DFT results

| Formula | Symmetry | Method | Remark | ΔH_mix relative to CdIn2O4 (Fd-3m) and CdAl2O4 (Fd-3m) [meV atom⁻¹] |
|---|---|---|---|---|
| InAl3Cd2O8 | R-3m | sX-LDA | doubtful: it includes the strain energy of another functional's geometry | 24.16 |